compound & system & method & remark & conversion-step reaction energy (negative = exothermic) [eV] \\
\hline
CoO (100) surface, no adsorbates & reaction Co* + BF3(g) → [1 B in Co's place, with 1 F adsorbed]* + CoF2(g) at a top Co atom (originally bonded to 5 O), 1.42 nm² supercell & rev-vdW-DF2//r2SCAN+rVV10 & not checked against measurements; its electronic state is in doubt & 1.24 \\
bare α-Fe2O3(01-12) & reaction Fe* + BCl3(g) → [1 B in Fe's place]* + FeCl3(g) at a top Fe atom (originally bonded to 5 O), 1.35 nm² cell & r2SCAN+rVV10 & not checked against measurements & -0.17 \\